First-principles data

| Formula | Space group | Case | Functional | Remark | Distance from the Ag atom to its nearest neighbour, F (charge -4) [Å] | Displacement of the Ag atom from the lattice site (charge -4) [Å] |
|---|---|---|---|---|---|---|
| cubic calcium fluoride | Fm-3m | Ag on the Ca site (Ag_Ca) | DD-RSH-CAM | this charge state isn't settled | 2.96 | 0.95 |